Relaxed structures from a DFT study of interstitial N near the interface of amorphous Al2O3 on amorphous InGaZn4O7

They can include metastable forms and reference structures, such as a clean host or a free molecule. Learned potentials proposed many of the starting structures, and made any amorphous part.

A periodic cell (Al104Ga22In22NO310Zn88, net moment 1 μB), relaxed in HSE06:
547
Lattice="11 11 0 -11 11 0 0 0 25.5228" pbc="T T T"
Zn 3.574 4.391 0.032
Al -7.379 12.345 0.022
Al 3.619 12.346 0.029
Zn 3.569 15.392 0.034
Zn 0.553 1.342 0.158
O -2.442 7.758 0.161
Zn 0.556 12.34 0.18
O -5.481 14.88 0.159
O 5.515 14.889 0.16
O -2.438 18.759 0.164
Al -0.311 4.589 0.318
Zn 2.243 6.976 0.346
Al -0.309 15.586 0.33
Zn -0.485 7.907 0.41
Zn -5.911 8.633 0.359
Zn 5.089 8.636 0.361
Zn 2.239 17.972 0.357
Zn -0.483 18.905 0.421
Ga -4.356 11.497 0.494
Ga 6.646 11.499 0.497
O -3.998 9.728 0.559
O 7.007 9.732 0.561
In -3.427 5.829 0.652
In -3.426 16.823 0.66
O -7.797 8.842 0.765
O 3.199 8.843 0.758
O 2.992 5.615 1.41
O -4.993 7.2 1.413
O 6.007 7.204 1.412
Zn -2.383 13.291 1.413
Zn 8.612 13.308 1.4
O 2.994 16.612 1.419
O -7.042 12.852 1.681
O 3.952 12.861 1.688
O -0.573 1.555 1.798
O -0.567 12.555 1.819
O -3.241 3.993 2.043
O -0.137 4.477 2.098
O 0.859 7.602 2.076
In 7.746 8.447 2.097
In -3.262 8.455 2.097
O -4.133 12.354 2.101
O 6.868 12.373 2.095
O -3.233 14.973 2.056
O -0.132 15.477 2.112
O 0.869 18.598 2.09
In -5.284 14.186 2.253
In 5.709 14.2 2.255
Zn 4.456 6.523 2.366
Zn 4.459 17.522 2.374
Zn 1.354 5.7 2.546
O -2.34 6.595 2.543
O -2.357 17.576 2.54
Zn -8.631 8.893 2.599
Zn 2.346 8.909 2.585
Zn 1.362 16.698 2.567
Zn -0.289 10.896 2.791
Zn 10.697 10.894 2.754
O -1.479 9.366 2.93
O -1.461 20.347 2.926
O -9.332 10.677 3.022
O 1.672 10.688 3.026
Ga -7.951 11.958 3.032
Ga 3.048 11.96 3.042
Zn 0.32 2.791 3.133
Zn 0.329 13.792 3.152
O 4.852 4.861 3.28
O 4.855 15.871 3.303
Zn -0.539 7.687 3.505
Zn -0.512 18.689 3.532
In -2.087 4.825 3.626
O -7.214 7.908 3.619
O 3.779 7.924 3.59
O -4.059 9.58 3.62
O 6.961 9.614 3.594
In -2.07 15.816 3.633
O 2.165 2.441 3.769
O -6.617 11.012 3.841
O 4.4 11.017 3.833
O 2.172 13.446 3.79
Zn -4.712 11.643 3.853
Zn 6.31 11.665 3.854
O 1.944 5.457 4.422
Zn -5.714 8.926 4.439
Zn 5.276 8.978 4.361
O -5.462 13.542 4.352
O 5.548 13.547 4.351
O 1.947 16.461 4.443
In 3.424 3.848 4.619
Ga -2.38 10.006 4.577
Ga 8.633 10.01 4.57
In 3.422 14.857 4.635
O -0.821 3.389 4.654
O -0.799 14.392 4.683
Zn -5.267 5.708 4.832
O 0.885 8.374 4.837
O -0.749 11.156 4.774
O 10.264 11.16 4.751
Zn -5.237 16.679 4.794
O 0.909 19.368 4.867
O -1.062 6.299 5.005
Zn 2.57 7.316 5.024
O -1.052 17.3 5.006
Zn -9.983 10.316 5.105
Zn 2.599 18.31 5.08
Zn 0.98 10.312 5.206
O -3.439 5.016 5.273
O -3.346 11.419 5.349
O -3.424 15.997 5.285
O 6.349 7.358 5.441
O 7.67 11.422 5.352
O -4.685 7.359 5.556
In 0.358 4.823 5.695
Zn -6.768 11.443 5.732
Zn 4.245 11.446 5.728
In 0.373 15.829 5.733
O -2.092 19.626 5.75
O -2.11 8.617 5.756
Ga -2.91 6.855 5.895
Zn -1.605 12.538 5.931
Zn 9.393 12.528 5.927
Ga -2.892 17.858 5.879
O 4.629 4.633 6.065
O 4.623 15.632 6.085
O -5.912 9.734 6.191
O 5.127 9.736 6.154
O -8.626 11.171 6.187
O 2.388 11.217 6.192
In -4.578 14.208 6.19
In 6.427 14.216 6.184
O 1.752 3.53 6.6
In -0.296 7.922 6.564
In -0.284 18.931 6.591
O 1.793 14.583 6.668
O 3.194 7.743 6.797
Zn -4.384 10.808 6.911
Zn 6.632 10.807 6.918
O 3.225 18.721 6.854
Zn 1.471 1.604 6.994
Zn 5.238 8.065 7.05
O -5.663 12.452 7.015
O 5.351 12.454 7.008
Zn 1.505 12.66 7.024
O 8.17 13.46 7.143
Zn -5.712 8.132 7.237
O -2.84 13.443 7.152
O 0.523 6.142 7.386
O 0.54 17.149 7.416
O 0.689 9.47 7.45
Zn -8.289 9.57 7.471
Zn 2.71 9.588 7.457
O -0.336 1.446 7.591
O -0.316 12.472 7.583
O 0.707 20.415 7.552
O -2.285 6.904 7.713
O -2.259 17.924 7.7
Zn 4.673 5.114 7.96
Zn 4.665 16.117 7.973
Zn 2.273 6.787 8.183
O -4.769 15.041 8.208
O 6.233 15.038 8.191
Zn 2.296 17.783 8.243
Ga 1.897 3.778 8.443
O 5.626 6.784 8.383
Zn -1.324 2.852 8.545
O -5.411 6.757 8.539
O -4.248 9.663 8.456
O 6.809 9.774 8.518
Zn -1.311 13.861 8.541
Ga 1.953 14.834 8.525
Zn 0.014 10.832 8.633
Zn -6.787 12.171 8.583
Zn 4.215 12.185 8.562
Zn 0.01 21.819 8.656
Zn -3.714 5.623 8.838
Zn -4.019 13.367 8.816
Zn 6.98 13.366 8.806
Zn -0.783 5.719 8.937
O -7.187 10.285 8.921
O 3.8 10.309 8.891
O -8.489 13.087 8.858
O 2.535 13.118 8.886
Zn -3.717 16.633 8.865
O 3.03 5.089 8.979
Zn -0.77 16.721 8.962
In -2.694 8.507 9.117
In 8.333 8.534 9.087
O 3.099 16.117 9.113
O -2.233 15.467 9.348
O 0.359 3.99 9.392
O -2.237 4.47 9.352
O 0.378 15.007 9.421
O -1.506 10.107 9.687
O 9.496 10.121 9.732
O 2.339 7.755 9.797
O -5.329 12.393 9.933
O 5.649 12.429 9.936
O 2.359 18.704 9.881
Zn -5.302 10.241 10.104
Zn 5.734 10.342 10.136
O -2.431 13.027 10.076
O 8.546 13.045 10.083
Zn 5.498 7.511 10.155
O 1.153 10.963 10.238
O -0.547 7.108 10.26
O -9.841 10.931 10.25
O -0.562 18.102 10.299
O -3.464 7.096 10.411
Zn -5.474 7.267 10.408
O -3.494 18.139 10.365
In -8.158 9.584 10.696
In 2.835 9.625 10.663
Ga -2.434 11.354 10.815
Ga 8.575 11.383 10.849
Zn 3.221 4.918 11.015
Ga 1.102 7.254 11.032
In -8.889 12.645 10.965
In 2.13 12.687 10.97
Ga -2.598 3.674 11.118
O 4.813 5.947 11.14
Ga -2.564 14.648 11.113
Ga 1.081 18.243 11.085
O -6.233 8.839 11.243
O 4.767 8.911 11.212
Zn 3.462 16.111 11.247
Zn 0.352 4.386 11.364
Zn -0.223 9.931 11.376
O -3.825 10.389 11.387
Ga -5.605 13.455 11.404
Ga 5.379 13.488 11.407
O -7.337 14.097 11.442
O -4.363 14.827 11.428
O 6.59 14.896 11.373
Zn 0.397 15.391 11.39
Zn -0.229 20.94 11.407
O 7.162 10.478 11.461
O 3.675 14.184 11.482
Zn -2.017 6.957 11.725
Zn -2.068 17.972 11.728
O -7.557 11.278 11.838
O 3.458 11.315 11.827
O -1.429 4.932 11.855
O -1.416 15.912 11.855
O 1.689 5.745 12.01
O -6.054 6.143 11.962
O 1.211 8.798 12.018
O 0.725 2.661 12.147
O 0.713 13.64 12.148
O 1.7 16.754 12.072
O 1.204 19.797 12.053
O -1.204 11.385 12.161
O 9.825 11.436 12.175
N 5.204 6.212 12.404
O -1.571 8.638 12.662
O -1.58 19.666 12.654
Zn -4.534 5.293 12.807
O -2.541 2.625 12.901
O -2.512 13.59 12.935
Zn -6.249 7.863 12.989
Zn 4.801 8.014 13.012
Zn -3.225 9.592 13.038
Zn -4.335 16.13 12.965
Ga -0.805 1.981 13.135
Zn 7.789 9.629 13.072
O -5.385 12.605 13.139
O 5.602 12.654 13.146
Ga -0.796 12.92 13.109
Al -6.906 11.53 13.422
Al 4.102 11.543 13.423
O -3 6.245 13.625
Zn 0.067 8.573 13.687
O -2.89 17.251 13.672
Zn 0.039 19.592 13.704
Zn -1.325 5.302 13.808
Zn -1.238 16.298 13.8
O 3.009 7.572 13.875
O 3.033 18.54 13.901
Al 2.059 6.086 14.045
Zn 1.581 2.722 14.135
O -4.63 8.365 14.105
Ga -3.856 13.286 14.149
Ga 7.118 13.401 14.133
Zn -6.648 14.238 14.148
Zn 4.314 14.238 14.124
Al 2.033 17.077 14.065
O 2.766 4.439 14.236
O 0.264 6.666 14.245
O 6.445 8.403 14.155
Zn 1.553 13.715 14.164
O 4.269 9.986 14.336
O -7.815 12.673 14.292
O 3.165 12.657 14.302
O 2.748 15.435 14.255
O 0.263 17.698 14.258
O 0.206 1.276 14.441
O -0.448 3.753 14.399
O -6.762 9.996 14.356
O 0.19 12.247 14.438
O -0.372 14.767 14.423
O 6.198 15.059 14.362
O -4.739 14.942 14.457
O -3.769 10.692 14.619
O 7.234 10.731 14.635
O 1.261 9.644 14.846
O 1.26 20.647 14.849
Al -3.427 7.327 14.981
Al -8.127 8.927 14.962
Al 2.875 8.934 14.958
Al -3.374 18.335 15.004
Al -5.192 9.79 15.259
Al 5.84 9.804 15.282
Al -10.606 11.022 15.569
Al 0.382 11.005 15.577
O -3.151 12.87 15.828
O 7.823 12.927 15.801
O -1.963 7.825 15.865
O -1.905 18.838 15.88
O 4.382 5.678 16.032
O 1.876 6.022 16.003
O -1.266 10.409 15.982
O 9.737 10.445 15.978
Al -2.85 11.163 16.028
Al 8.161 11.223 16.015
O 4.35 16.684 16.027
O 1.836 17.017 16.018
Al -0.221 3.779 16.115
Al 0.24 6.705 16.067
Al -0.2 14.807 16.143
Al -5.067 15.769 16.103
Al 5.908 15.785 16.07
Al 0.201 17.738 16.08
Al 2.99 4.434 16.166
O -4.209 6.395 16.224
O -6.425 14.238 16.207
O 4.602 14.241 16.184
Al 2.976 15.434 16.171
O -4.159 17.384 16.239
O 1.51 3.272 16.271
O 1.522 14.26 16.294
O -0.859 5.43 16.601
O -7.8 8.422 16.606
O 3.206 8.429 16.6
O -5.652 11.174 16.571
O 5.344 11.17 16.581
O -0.868 16.442 16.625
O -4.626 8.914 16.699
O 6.401 8.921 16.724
O -3.587 4.189 16.999
Al -1.25 8.949 16.983
O -3.583 15.169 17.034
Al -1.236 19.993 16.992
O 0.355 8.187 17.071
O 0.92 11.546 17.077
O -10.074 11.556 17.074
Al -6.148 12.781 17.149
Al 4.856 12.787 17.141
O 0.36 19.216 17.09
O -1.135 2.897 17.262
O -1.122 13.91 17.272
Al 3.525 6.491 17.411
Al 3.511 17.49 17.417
Al 1.635 2.015 17.544
Al -3.008 13.549 17.547
Al 7.976 13.569 17.547
Al -2.414 5.379 17.556
Al 1.634 13.002 17.556
Al -2.418 16.373 17.574
O 7.756 11.028 17.75
Al -4.577 7.458 17.786
Al 6.439 7.465 17.803
Al 1.944 8.658 17.836
O -3.252 10.98 17.761
Al 1.946 19.661 17.846
O 3.08 4.735 17.95
Al -4.912 10.241 17.987
Al 6.105 10.253 17.999
O -7.705 12.535 17.967
O 3.3 12.532 17.963
O 3.08 15.73 17.955
O -4.812 13.337 18.228
O 6.185 13.355 18.224
O -5.971 6.561 18.44
O 5.038 6.568 18.443
O -3.207 6.609 18.561
O 2.436 7.202 18.629
O -3.206 17.603 18.584
O 2.43 18.202 18.639
O -1.488 9.427 18.679
O -1.502 20.447 18.688
O 1.107 2.95 18.94
O -8.775 10.04 18.857
O 2.23 10.036 18.85
O 1.112 13.939 18.954
Al -0.785 3.087 19.112
O -1.815 4.59 19.111
O -5.019 8.817 19.078
O 5.998 8.826 19.093
O -2.185 12.891 19.09
O 8.804 12.917 19.102
Al -0.784 14.079 19.118
O -1.814 15.582 19.131
Al -2.046 11.13 19.248
O -5.905 11.133 19.332
O 5.106 11.141 19.338
Al 8.954 11.156 19.253
Al -7.665 11.342 19.268
Al 3.345 11.336 19.264
Al 2.522 4.191 19.5
Al 2.519 15.187 19.505
Al -5.247 14.103 19.734
Al 5.751 14.107 19.736
O -4.54 4.703 20.062
O 1.146 5.301 20.073
Al -5.807 5.937 20.08
Al 5.2 5.937 20.082
Al -0.978 8.507 20.076
O -7.043 14.111 20.116
O 3.957 14.112 20.119
O -4.541 15.697 20.068
O 1.142 16.297 20.079
Al -0.988 19.513 20.078
Al -2.818 5.637 20.152
O 0.746 8.411 20.161
Al -2.813 16.633 20.167
O 0.737 19.416 20.165
Al 2.041 6.962 20.334
O -0.314 11.25 20.272
O 10.683 11.261 20.274
Al 2.032 17.961 20.341
Al -9.814 10.15 20.435
Al 1.192 10.146 20.429
O -1.665 7.006 20.47
O -1.662 18.007 20.479
O 3.58 5.58 20.64
Al -5.952 8.643 20.57
Al 5.057 8.644 20.577
O -3.233 10.806 20.564
O 7.769 10.818 20.566
O 3.576 16.579 20.645
O -8.548 11.424 20.803
O 2.458 11.419 20.797
O -0.46 3.036 20.95
Al -4.884 11.344 20.863
Al 6.118 11.351 20.877
O -7.678 8.334 20.983
O 3.329 8.333 20.979
O -0.464 14.027 20.956
O -5.141 7.159 21.191
O 5.864 7.157 21.197
O -5.085 13.066 21.156
O 5.917 13.075 21.159
Al 0.576 4.371 21.423
Al 0.573 15.363 21.427
Al -0.247 1.436 21.674
O -1.468 9.192 21.652
O -5.695 9.988 21.658
O 5.307 9.988 21.663
Al -0.246 12.425 21.674
O -1.471 20.196 21.657
Al -6.73 13.63 21.852
Al 4.269 13.632 21.854
O 2.191 3.767 22.039
O -2.628 5.556 22.023
O 2.19 14.765 22.044
O -2.625 16.556 22.034
O 1.845 6.639 22.136
O 1.841 17.64 22.142
Al -1.97 7.301 22.191
Al -2.585 10.488 22.231
Al 8.418 10.495 22.233
Al -1.967 18.301 22.199
O -10.047 10.082 22.371
O 0.955 10.08 22.366
Al 3.29 5.335 22.506
O -1.757 12.128 22.53
O 9.243 12.137 22.531
Al 3.286 16.335 22.509
Al -8.646 11.323 22.59
Al 2.356 11.323 22.585
Al -8.014 8.065 22.748
Al 2.988 8.066 22.744
O -7.035 12.149 22.778
O 3.967 12.149 22.775
O -6.281 15.079 22.821
O 4.716 15.082 22.823
O 1.074 1.623 22.936
O 1.075 12.62 22.934
O -0.213 4.826 22.956
O -3.365 7.94 23.002
O 7.637 7.938 23.011
O -4.155 11.321 22.994
O 6.844 11.327 22.989
O -0.212 15.82 22.962
Al -5.021 7.217 23.078
Al 5.982 7.215 23.085
O -6.783 6.823 23.164
O 4.219 6.823 23.165
Al -2.043 4.591 23.334
O -0.56 7.495 23.27
Al -2.04 15.587 23.343
O -0.558 18.496 23.277
Al -0.38 9.31 23.365
Al -5.927 10.563 23.38
Al 5.072 10.564 23.384
O -3.437 14.381 23.399
O 7.558 14.387 23.396
Al -0.38 20.311 23.372
O -7.736 9.844 23.481
O 3.265 9.846 23.479
Al -3.096 12.66 23.545
Al 7.899 12.668 23.542
Al 0.824 6.359 23.643
Al 0.823 17.357 23.651
Al 1.651 3.273 23.763
Al 1.649 14.268 23.767
O -2.031 9.946 23.894
O 8.969 9.951 23.897
Al -4.952 15.216 24
Al 6.045 15.221 24
O 2.282 5.093 24.081
O -5.244 8.865 24.08
O 5.757 8.867 24.083
O 2.28 16.092 24.086
O -4.458 5.881 24.21
O 1.939 7.872 24.205
O -4.458 16.877 24.215
O 1.942 18.87 24.214
Al -3.3 8.891 24.544
Al 7.703 8.893 24.549
O -7.986 13.738 24.759
O 3.015 13.737 24.759
Al -8.879 9.57 24.993
Al 2.119 9.573 24.987
O 0.391 3.17 25.078
O -1.924 4.747 25.114
O 0.3 9.538 25.075
O -5.95 11.407 25.075
O 5.049 11.41 25.079
O 0.393 14.166 25.089
O -1.922 15.743 25.122
O 0.301 20.537 25.082
O -2.986 12.473 25.268
O 8.01 12.478 25.263
O 0.347 6.155 25.409
O 0.347 17.153 25.417
O -8.825 11.321 25.48
O 2.175 11.321 25.483
